Simulation summary

crystal, symmetry, system, method, remark, result
orthorhombic YNi₂Zn, #51, -, OFR2, -, density of states within about 0.2 eV of the Fermi level 0.704 states/eV per atom
monoclinic PtPd₃Ge₄, #6, -, DFT-LDA, -, density of states within about 0.2 eV of the Fermi level 0.283 states/eV per atom
TiAgAl3, P3m1, -, r2SCAN meta-GGA, -, density of states within about 0.2 eV of the Fermi level 0.586 states/eV per atom
tetragonal Pt₂Cu₃, #139, lattice parameters set to Au₂Cu₃ values, DFT (PBEsol), -, density of states within about 0.2 eV of the Fermi level 0.568 states/eV per atom
tetragonal KRuF₂Cl₂, #123, -, DFT (PBEsol), -, density of states within about 0.2 eV of the Fermi level 0.541 states/eV per atom; spin polarisation near the Fermi level -66.61 %; largest spin moment on one atom 0.656 μB
orthorhombic Zr₃CuP, #63, -, r2SCAN meta-GGA, -, density of states within about 0.2 eV of the Fermi level 0.854 states/eV per atom; shear modulus (Hill average) 45.49 GPa; Young's modulus (Hill average) 121.1 GPa; Poisson's ratio (Hill average) 0.331; longitudinal speed of sound in a polycrystal 5.385 km/s; transverse speed of sound in a polycrystal 2.705 km/s
orthorhombic PtNO₂F₆, #65, under 4 GPa pressure, TM, -, density of states within about 0.2 eV of the Fermi level 0.565 states/eV per atom; spin polarisation near the Fermi level -78.67 %; largest spin moment on one atom 0.457 μB
Ti3Co3GeSi2, P-6, +1.5% uniaxial strain along [0001], TPSS, -, density of states within about 0.2 eV of the Fermi level 0.701 states/eV per atom
orthorhombic Al₄N₂AsSb, #25, "(100) biaxial strain, ε = +2%", HSE06 hybrid DFT, -, density of states within about 0.2 eV of the Fermi level 0.134 states/eV per atom
tetragonal Fe₂PtNiN, #123, -, r2SCAN meta-GGA, -, density of states within about 0.2 eV of the Fermi level 0.546 states/eV per atom; spin polarisation near the Fermi level -65.29 %; shear modulus (Hill average) 69.18 GPa; Young's modulus (Hill average) 187.9 GPa; elastic constant C11 350.6 GPa; elastic constant C12 138.0 GPa
hexagonal Ba₂In, #189, -, r²SCAN+SOC, doubtful, density of states within about 0.2 eV of the Fermi level 1.172 states/eV per atom
tetragonal Mg₃Pt₄Ga, #123, -, DFT-LDA, -, density of states within about 0.2 eV of the Fermi level 0.271 states/eV per atom
trigonal Au₅Ag₄Sb, #156, under 16 GPa pressure, DFT (PBEsol), -, density of states within about 0.2 eV of the Fermi level 0.262 states/eV per atom
cubic Pb₂CrWO₆, #225, -, r2SCAN meta-GGA, -, density of states within about 0.2 eV of the Fermi level 0.223 states/eV per atom; spin polarisation near the Fermi level -99.93 %; largest spin moment on one atom 2.579 μB
Pt2B, Pnnm, -, r2SCAN meta-GGA, -, density of states within about 0.2 eV of the Fermi level 0.220 states/eV per atom
cubic Ca₃RhO₆, #225, -, SCAN, -, density of states within about 0.2 eV of the Fermi level 0.732 states/eV per atom